Computed values

Formula; Space group; System; Method; Result
rock-salt CdTe; Fm-3m; +1.5% biaxial strain in the (111) plane, other dimensions held; DFT-r2SCAN; "electronic DOS in a window of about ±0.2 eV centered on the Fermi energy 0.425 states/eV per atom; avg. Fermi velocity vF 4.881 10⁵ m/s; E(ε) − E(0) 3.856 meV per atom; direction-averaged in-plane stress σip (positive for tension) 1.689 GPa"
TaNbN₂; Imm2; (001) plane strained biaxially by +1.6%; DFT-r2SCAN; "largest N–ligand distance in the first coordination shell 2.261 Å; perpendicular strain ε⊥ along the (001) normal -0.841 %"